crystal	symmetry	system	functional	remark	result
the gas-phase oxidative addition CoCl2 + CH3OH → CoH(CH3O)Cl2	-	-	PBE0-D3(BJ) on a saddle from the learned potential OrbMol-v2	not checked against measurements; DFT didn't confirm this saddle	transition-state electronic energy relative to the separated reactants (quartet path) 209.9 kJ/mol
TiO2(110) (rutile, clean surface)	-	surface Ti atom (bonded to 4 O, and to 2 F of the adsorbate; 1.2 Å below the adsorbate-free surface's top heavy atom; Ti-O 1.78 to 2.08 Å, Ti-adsorbate F 1.98 to 2.06 Å) beside reacted MoF6 (split into F4MoO (with O from the slab, on O and Ti) and 2 × F (on Ti)), adsorbed at a surface density of 0.87 × 10¹⁴ per cm²	r2SCAN on r2SCAN+rVV10 geometries	other products may be lower	ground-state Bader charge of Ti 2.32 e; final-state partial charge on Ti from Bader analysis, including the charge of the core hole 2.13 e
amorphous Si2N2O with 1.7 NH2, 3.4 OH and 3.4 NH per nm²	-	O atom (bonded to Si of the surface) of reacted O2 (split into O (on N) and O (on Si)), coverage 0.85 per nm²	r2SCAN ΔSCF on r2SCAN+rVV10 geometries	its lab check passed, but had no case like this; one small patch, and a learned potential made the glass; the surface is metastable, as it has a lower form; other products may be lower; less sure, as electrons probably drifted into a level that the hole pulls down	binding energy Eb of the oxygen 1s level with respect to the vacuum level of the surface without adsorbates (calibrated to one measured line) 534.58 eV; O 1s binding energy shift relative to the substrate peak -1.77 eV; core-hole screening contribution to the O 1s BE shift relative to the substrate signal -1.53 eV
an α-In2Se3-type monolayer of Al2SSe2 (S-Al-Se-Al-Se from the bottom)	-	the polar form is the one with its fourfold metal below, in a form that is polar, but stacked as AbBaC, on the polar form's lattice	r2SCAN+rVV10	not checked against measurements	energy relative to the polar form -4.95 meV per 5-atom cell
amorphous SiO2 surface bearing 1.4 free OH groups per square nanometer	-	etch step (*O)2Si(OH)2 + H2O(g) → (*O)Si(OH)3 + *OH (H2O breaking the Si-O back bond; once the site has reacted with 1 H2O), Si center with Si-O distances of 1.61, 1.62, 1.63 and 1.63 Å before reaction, 1.63 Å bond cleaved, 1.45 nm² simulation cell	r2SCAN+rVV10	not checked against measurements; one patch of a glass that a learned potential made; one site of one small amorphous model; the surface is metastable, as it has a lower form	reactant adsorption energy (negative if bound) -0.68 eV; ΔE_rxn from isolated reactants to product -0.26 eV; E(product) − E(separated reactants) at the best site found -0.42 eV
clean (2 × 1) Si(001) surface	-	band of the scissor of SiH2 bonded to Ge and Si (one mode per cell) at the reacting site after the step Si2H6(g) → Si2H5* + H* (at neighbouring atoms of two dimers in one row (bare Si and bare Ge)), 2.4 nm² per periodic cell	r2SCAN+rVV10	not checked against measurements; the product may have lower forms	surface-normal component of the infrared intensity per cell 8.0 km/mol
corundum (aluminum oxide)	-	Y substituting for Al paired with the H interstitial, charge 0, spin 1/2, about C1 symmetry, nucleus: O with 4 Al at 1.87 to 2.01 Å and 1 H at 2.01 Å, 2.01 Å from the atom with the most spin	HSE06 hybrid DFT	this charge is never the stable one	integrated p spin density inside the atomic PAW sphere 0.045 electrons
tungsten disilicide	I4/mmm	F bound to the W vacancy, F coordinated by 1 Si	r2SCAN meta-GGA	-	shortest fluorine-silicon distance 1.68 angstrom; off-center displacement of F from the vacancy at the nearest ideal W site 1.18 angstrom
bare CoSi2(111), ending in a Si-Co-Si trilayer	-	O atom (bonded to C, and to Si of the surface) of intact adsorbed Co2(CO)8, coverage 0.91 per nm²	PBEsol ΔSCF on r2SCAN+rVV10 geometries	its lab check passed, but had no case like this; at best metastable, as a reacted form is lower	O 1s binding energy (referenced to the Fermi level, calibrated to one measured line) 531.84 eV
Si–N bond cleavage by aqueous OH⁻ in the silicon nitride cluster model Si(OH)3-NHSiH3	-	2 additional explicit water molecules, 1 M etchant, associative mechanism	ωB97M-V/C-PCM//B3LYP-D4	this method missed its lab check; ωB97M-V's Si-N barriers are far below those from measured etch rates	activation free energy at 25 °C (largest rise from the reactants or any earlier minimum) 53.7 kJ/mol; log10(k_Eyring/s⁻¹) per bond at 25 °C with 1 mol/L etchant 3.4
monoclinic zirconium dioxide	P21/c	Ca substituting for Zr paired with F substituting for O, ground-state structure at each charge state q	r2SCAN meta-GGA	not checked against measurements	relaxation volume for q = -1, EF at the VBM 8.1 Å3; relaxation volume for q = -1, EF at the CBM 8.0 Å3; slope of defect formation energy vs. (001) biaxial tensile strain, charge state -1, Fermi level at VBM -125 meV/%; dE_f/dε (uniaxial stress ∥ [100], tensile ε > 0, q = -1, EF = E_VBM) -85 meV/%
reaction Ni(Me-amd)2* → Ni(Me-amd)* + Me-amd* on Ni/Si-terminated NiSi(111) precovered with 1.3 Me-amd per nm²	-	1.54 nm² cell, Me-amd: N,N'-dimethylacetamidinate	rev-vdW-DF2	the surface itself rearranges	dTS(Ni-N), breaking bond 3.14 angstrom; magnitude of the TS imaginary frequency with the slab atoms held fixed 52 cm^-1; total net Bader charge of the adsorbed species in the TS geometry -1.57 e; ZPVE correction to the forward barrier height -0.03 eV
aqueous [TaO(C6H4O2)(OH)3]²⁻	-	octahedral, singlet, ligand bound by 2 phenolic O; ligand, in any protonation state: catecholate	ωB97M-V/SMD//B3LYP-D4 with no outer waters	-	energy of the highest occupied molecular orbital -7.307 eV; LUMO energy level (E_LUMO, potentially a diffuse state) 0.963 eV; implicit solvation energy -822.4 kJ/mol; dipole moment about the center of mass 10.21 D
pristine (001) surface of β-Mo2N	-	ordered monolayer of the thiol C4H10S (R-SH → RS* + ½ H2, R = butyl), 3.69 molecules/nm², 2 per cell	rev-vdW-DF2	this kind of calculation missed its lab check; r2SCAN+rVV10's magnetism here may be an artefact; such tilts were far too large	mean chain tilt from the substrate normal 62.5 deg
amorphous indium zinc oxide with an atomic In:Zn ratio of 1:3	-	O atom (bonded to 4 Zn; 3.56 Å from the defect) at interstitial H (charge -1; as a hydroxyl; nearest metals Zn at 2.2 Å, Zn at 2.4 Å, Zn at 2.5 Å, Zn at 2.5 Å and Zn at 2.6 Å)	r2SCAN meta-GGA	not checked against measurements; a learned potential made the glass; it may ionize in a larger cell; metals trap two of the electrons, and in HSE06 such forms are almost never as stable as charge +1; without the cell's charged background, about 0.2 eV higher per unit of positive charge; with the core hole its sign may differ	ΔEB(O 1s, initial state) with respect to the pristine-film O average -1.07 eV; O 1s binding energy shift without final-state effects, relative to the same atom in the absence of the defect -0.48 eV
gas-phase protolysis Pt(CH3)2CpCl + HCl → Pt(CH3)CpCl2 + CH4	-	-	ωB97M-V//ωB97X-D3(BJ)	this method missed its lab check on activation energies	H(TS) − ΣH(isolated starting reactants) at 298 K for step 2 of 2 on the singlet path 134.7 kJ/mol
clean (110) surface of GaAs following HBr adsorption to a coverage of 2.2 molecules/nm²	-	1.35 nm² slab cell	r2SCAN+rVV10	this method missed its lab check on level shifts	valence band maximum of the slab's upper half relative to vacuum -5.80 eV; conduction band minimum of the slab's upper half relative to vacuum -4.40 eV
amorphous InGaZnO4 generated with a cooling rate of 3 K/ps	-	In atom (neighbours O at 2.05, 2.12, 2.18, 2.19 and 2.22 Å; nearest metal Zn at 3.06 Å; 4.6 Å from the defect) at an O vacancy with one H 2.5 Å away (charge 0; as H on metal; the missing O was bonded to 3 In; the metals nearest to the vacant site are In at 2.1 Å, In at 2.1 Å, In at 2.2 Å, Zn at 2.9 Å and Ga at 3.5 Å)	r2SCAN meta-GGA	not checked against measurements; a learned potential made the glass; it may ionize in a larger cell; this method's Ga and In couplings were 30 to 70% too small in two measured radicals; the isotropic part lacks core polarization; this form is never the stable one in HSE06	isotropic part of the ¹¹⁵In hyperfine tensor 183 MHz; principal value of A(¹¹⁵In) with the smallest magnitude 179 MHz; ¹¹⁵In hyperfine coupling tensor principal component (intermediate in magnitude) 179 MHz; principal value of A(¹¹⁵In) with the largest magnitude 191 MHz
aminated monoclinic-phase HfO2(001) surface with 3.8 nm⁻² bridging NH2 plus 3.8 nm⁻² bridging OH	-	band of the antisymmetric N-H stretch of NH2 bonded to two Hf (3 modes per cell) at the reacting site before the step N-H* + HfCl4 → N-HfCl3* + HCl, 1.1 nm² per periodic cell	DFT (PBEsol)	such values missed their lab check in r2SCAN+rVV10	harmonic vibrational frequency (intensity-weighted average) 3483 cm^-1
H interstitial defect near the Si3N4–GaN(1-100) interface	-	4.6 Å from interface 2 in a-Si3N4, bonded to 1 N for q = +1 and to 1 Si for q = -1	HSE06 hybrid DFT	one site in one model; this method missed its lab check	isotropic H-1 hyperfine coupling constant of the atom with the largest spin density, charge state 0 1084.9 MHz
gaseous AlH2(hmds)	-	name: (bis(trimethylsilyl)amido)dihydridoaluminium	G0W0@ωB97X-D3(BJ)//ωB97X-D3(BJ)	not checked against measurements	vertical ionization energy from occupied level 8 (counted from the HOMO, degenerate levels as one) 12.1 eV; vertical ionization energy from occupied level 9 (counted from the HOMO, degenerate levels as one) 13.5 eV; vertical ionization energy from occupied level 10 (counted from the HOMO, degenerate levels as one) 14.0 eV; vertical ionization energy from occupied level 11 (counted from the HOMO, degenerate levels as one) 14.3 eV; vertical ionization energy from occupied level 12 (counted from the HOMO, degenerate levels as one) 14.6 eV; vertical ionization energy from occupied level 13 (counted from the HOMO, degenerate levels as one) 14.9 eV
Al(C2H5)2F* → Al(C2H5)2* + F* on the Al-terminated NiAl(100) surface	-	-	RPBE//rev-vdW-DF2	-	activation barrier relative to the adsorbed reactant 0.35 eV; ETS − E(gas-phase reactant) -0.74 eV
reaction Ru(C6H6)(tmm)* → Ru(tmm)* + C6H6* on Ru(0001) precovered with 10.1 H per nm²	-	1.59 nm² cell, tmm: trimethylenemethane	harmonic transition-state theory on r2SCAN+rVV10//rev-vdW-DF2	the same calculation in rev-vdW-DF2 missed its lab check on clean surfaces' barriers; the search may have missed a lower arrangement of the layer; any barrier to entering the layer is left out; DFT didn't follow the whole path; may be too fast, as any rise to the separated fragments isn't counted	log10 of the reactive sticking coefficient at 300 °C, neglecting site blocking by the layer 0.0
amorphous gallium zinc oxide with an atomic Ga:Zn ratio of 1:2	-	Ga atom (bonded to 4 O; 3.90 Å from the defect) at interstitial H (charge -1; as a hydroxyl; nearest metals Ga at 2.3 Å, Ga at 2.5 Å, Ga at 2.5 Å, Zn at 3.0 Å and Zn at 3.5 Å)	LAK on r2SCAN geometries	such values missed their lab check; a learned potential made the glass; metals trap two of the electrons, and in HSE06 such forms are almost never as stable as charge +1	nuclear quadrupole coupling constant C_Q of ⁷¹Ga 11.3 MHz
4H-SiC	P63mc	S on C's site next to vanadium (V, which isn't a vacancy) on Si's site, 4H polytype, charge 0, spin 3/2, on the quasi-cubic site of C and the quasi-cubic site of Si, about Cs symmetry, nucleus: Si with 4 C at 1.83 to 1.93 Å, 2.71 Å from the atom with the most spin, mean of 2 alike	HSE06 hybrid DFT	the isotropic part lacks core polarization	²⁹Si Fermi contact term -8.31 MHz; anisotropic HF interaction constant b for ²⁹Si (defined by A∥ = a + 2b) -0.42 MHz
amorphous indium zinc oxide with an atomic In:Zn ratio of 2:1	-	In atom (bonded to 6 O; 3.60 Å from the defect) at interstitial H (charge -1; as a hydroxyl; nearest metals Zn at 2.3 Å, Zn at 2.4 Å, Zn at 2.7 Å, In at 2.7 Å and In at 3.0 Å)	r2SCAN meta-GGA	not checked against measurements; a learned potential made the glass; it may ionize in a larger cell; metals trap two of the electrons, and in HSE06 such forms are almost never as stable as charge +1; without the cell's charged background, about 0.2 eV higher per unit of positive charge; with the core hole its sign may differ	ΔEB(In 1s, initial state) with respect to the pristine-film In average 0.05 eV; In 1s binding energy shift without final-state effects, relative to the same atom in the absence of the defect 0.03 eV
silicon dangling bond back-bonded to three silicon atoms near the interface of HfO2 with Si(001)	-	0.6 Å into the Si from interface 1, the upper (001) face of Si against HfO2, total charge 0, reaction: Si-F + H2O → Si-OH + HF	r2SCAN meta-GGA	one path at one site in one model; the bonds that change differ from those named; an end point may not be fully relaxed; the path dips below its end; not checked against measurements	reverse barrier 0.44 eV; reaction energy (negative = exothermic) 0.48 eV
hafnon (hafnium orthosilicate)	-	B substituting for Si paired with a vacancy on the O sublattice, charge 0, Cs symmetry, atom: the defect's B, with 3 O as neighbours	r2SCAN meta-GGA	-	single-atom spring constant k_max along the stiffest direction with all other atoms clamped 47.0 eV/Å²; self-force constant along the middle principal axis with the rest of the lattice frozen 37.2 eV/Å²; on-site force constant along the softest direction (all other atoms fixed) 13.7 eV/Å²
initially bare rutile SnO2(110) surface at HBr coverage of 2.3 nm⁻²	-	1.29 nm² slab cell	rev-vdW-DF2//r2SCAN+rVV10	sensitive to the slab's thickness	shift of the vacuum level from the unmodified surface, relative to the potential deep in the slab -0.11 eV
cubic SrTiO3 (Pm-3m) with Si at 3.7% of the Ti positions and a dopant density of 6.2 × 10²⁰ /cm³	-	periodic neutral impurities, r2SCAN lattice of the undoped host, spin-orbit coupling neglected	TASK on r2SCAN geometries	not checked against measurements	E(lowest split CBM level, doped) − E_CBM(undoped) 0.011 eV; fraction of conduction-band-edge spectral weight in the lowest of the split levels 90 %; ΔE of the second-lowest split CBM level (doped minus undoped) 0.169 eV; Bloch spectral weight of the next-to-lowest level of the split CB edge 7 %
SiH(CH3)3* dissociation into Si(CH3)3* + H* on the Mo(110) surface at an acac coverage of 2.3 nm⁻²	-	1.75 nm² cell, acac: acetylacetonate	harmonic transition-state theory on RPBE//rev-vdW-DF2	the layer has a lower arrangement that the search missed; may be too fast, as any rise to the separated fragments isn't counted; the reactant is unbound in this method, so this means little	log10 of the rate constant of the forward reaction in s⁻¹ at 200 °C -5.2; log10 of the rate constant of the forward reaction in s⁻¹ at 300 °C -2.5; log10 of the rate constant of the forward reaction in s⁻¹ at 400 °C -0.6
AlN (wurtzite), Be content 4.17% and Ti content 4.17% of cation sites	-	stress-free, Al44Be2Ti2N48 SQS supercell, one configuration, monodomain	HSE06 hybrid DFT	the same calculation in r2SCAN+rVV10 missed its lab check	d33 5.8 pm/V; d31 -2.2 pm/V; d15 -2.2 pm/V; piezoelectric strain coefficient d33,f of a laterally clamped film, along c 4.38 pm/V